First-principles data

Q: What does LAK + Landauer transport give for the Σ17 (223)[1-10] symmetric tilt grain boundary in L12 Al3Sc (remark: the same calculation in r2SCAN missed its lab check on pure metals' clean boundaries)?
A: The resistance-area product is 1.59 fΩ m², the mean electron reflection probability is 46.8 % and the Landauer G/A is 0.2943 ×10¹⁵ S/m².

Task: estimate the RPBE//rev-vdW-DF2 result for adsorbed H2O on the Ni-terminated (100) surface of δ-Ni2Si (axis convention b < a < c) (remark: the same calculation in rev-vdW-DF2 missed its lab check).
Answer: ΔE_ads (negative for stable adsorption) -0.33 eV

Task: estimate the optB88-vdW//rev-vdW-DF2 result for MoCl5* dissociation to MoCl4* + Cl* over Si-precovered, Si-terminated tetragonal MoSi2(112) (16.9 adatoms/nm²) (slab cell with a surface area of 1.24 nm²) (remark: the same calculation in rev-vdW-DF2 missed its lab check on clean surfaces' barriers; the layer has a lower arrangement that the search missed; the surface itself rearranges; counts from the reactant's rearranged layer; the top may be too high, as its layer is in a higher form than the reactant's).
Answer: transition-state energy referenced to the vapor-phase reactant -2.68 eV and transition-state energy relative to that on the clean surface, both referenced to the gas phase 0.76 eV

Task: estimate the r2SCAN + T-matrix and Boltzmann transport result for the point defect Ti_In in ZnInGaO4 (R3m) (orientationally averaged, ordered configuration, +1 charge state, without scattering by free carriers) (remark: this method missed its lab check on dopants that give free carriers; the defect's scattering is probably a little low; the change in the bonds probably reaches beyond the atoms calculated; the real, disordered material conducts heat much less well).
Answer: defect concentration at which κ_latt(300 K) is 10% below its defect-free value 9.4e+19 cm⁻³

Q: What does HSE06 on r2SCAN+rVV10 geometries give for monoclinic (P21/c) ZrO2 with Si on 3.12% of the cation sites (stress-free, one quasi-random Zr31SiO64 cell) (remark: not checked against measurements)?
A: The calculated energy band gap (counting any defect levels) is 5.25 eV.

Q: What does transition-state theory on optB88-vdW//r2SCAN+rVV10 (no better than guessing on published processes) give for the initial uptake of Si2Cl6 with no inhibitor on Si(100)-(2×1), with one H on each dimer atom versus amorphous Si3N4 with 4.3 NH2 and 4.3 NH per nm² (at 10 Pa precursor) (remark: r2SCAN+rVV10 missed its lab check on sticking probabilities; first steps on ideal surfaces, not a film's selectivity; one patch of a glass that a learned potential made; the limits are for a further step that takes 1 s or no time; the slab has a lower form; this approach missed its lab check on selectivity)?
A: The lower bound on log10 of the ratio of the uptake rate on H-terminated Si to that on Si3N4 at 250 °C is -15.1, the lower bound on log10 of the ratio of the uptake rate on H-terminated Si to that on Si3N4 at 400 °C is -11.3, the lower bound on log10 of the ratio of the uptake rate on H-terminated Si to that on Si3N4 at 550 °C is -9.0, the upper bound on log10 of the ratio of the uptake rate on H-terminated Si to that on Si3N4 at 250 °C is -11.8, the upper bound on log10 of the ratio of the uptake rate on H-terminated Si to that on Si3N4 at 400 °C is -8.8 and the upper bound on log10 of the ratio of the uptake rate on H-terminated Si to that on Si3N4 at 550 °C is -6.9.

Task: estimate the r2SCAN ΔSCF on r2SCAN+rVV10 geometries result for an O atom (bonded to S) of intact adsorbed SO2 on bare (111)-oriented rhodium surface (adsorbate coverage of 1.01 per nm²) (remark: not checked against measurements).
Answer: O 1s binding energy shift relative to O bonded to S in gas-phase SO2 (work function of the adsorbate-free surface added) -4.80 eV, O 1s binding-energy shift excluding final-state relaxation, relative to O bound to S in gaseous SO2 and aligned to the vacuum level by adding the adsorbate-free work function -1.15 eV and electronic relaxation part of the work-function-corrected oxygen 1s XPS shift vs. O attached to S in SO2 vapour (Φ of the adsorbate-free surface added) -3.65 eV

Q: What does DD-r2SCAN give for Rh on Zr's site in monoclinic ZrO2 (P21/c) (net spin 1 μB at charge 0 and 0 μB at charge -1) (remark: such values missed their lab check)?
A: The relaxation energy in charge state 0, from the equilibrium geometry of charge state -1 is 0.79 eV, the Huang–Rhys factor for lattice relaxation after the charge-state change -1 → 0, evaluated in charge state 0 is 13, the 1D effective phonon energy ħΩ, charge 0, 0/-1 CCD is 52 meV, the relaxation energy in charge state -1, from the equilibrium geometry of charge state 0 is 0.87 eV, the Huang–Rhys factor for lattice relaxation after the charge-state change 0 → -1, evaluated in charge state -1 is 14 and the 1D effective phonon energy ħΩ, charge -1, 0/-1 CCD is 53 meV.

Q: What does DFT (PBEsol) give for a superlattice built from repeated rutile TiO2/SnO2 (110) bilayers (1 and 3 cation planes in turn, stress-free, space group Pm, the ideal rutile cell's axes a ≤ b, single domain at 0 K and fixed strain) (remark: the same calculation in r2SCAN+rVV10 missed its lab check; undoped rutile TiO2 comes out much too soft)?
A: The lowest principal value of the static dielectric constant κ is 17.1, the intermediate principal static dielectric constant is 18.0 and the largest principal component of the total (electronic + ionic) static dielectric tensor is 43.7.

Q: What does r2SCAN+rVV10 give for the reaction C2H2N3* + H* → triazole at a full inhibitor layer of 1,2,4-triazole (bound by triazole + NH2* → C2H2N3* + NH3; 3.4 per nm²) on a-Si3N4 with an areal density of 4.3 per nm² for NH2 and 4.3 per nm² for NH (in-plane cell area 1.16 nm²) (remark: this method missed its lab check on layers' densities and losses; a higher saddle may lie on the way; its edge-sharing tetrahedra may be unusually reactive; one patch of a glass that a learned potential made; the slab has a lower form)?
A: The E_a is 1.73 eV.

Q: What does RPBE ΔSCF on r2SCAN+rVV10 geometries give for a Cl atom (bonded to Hf, and to Ru of the surface; one of 2 alike) of intact adsorbed HfCp2Cl2 on Ru(0001), with a quarter layer of O in hcp hollows (2×2) (coverage 0.99 per nm²) (remark: not checked against measurements)?
A: The core-level Cl 2p3/2 binding-energy shift (relative to Cl bonded to Hf in gaseous HfCp2Cl2, after adding the adsorbate-free surface's work function) is -0.69 eV.

Task: estimate the r2SCAN+rVV10 result for the reaction SiH2(g) → SiH2* (addition to dangling bonds; the Si atom bridges the two sites) at the two atoms of one dimer (bare Si and bare Si) on clean Si(001)-2×1 (2.36 nm² cell) (remark: a structure isn't fully relaxed).
Answer: change in zero-point energy from the separated reactants to the product 0.16 eV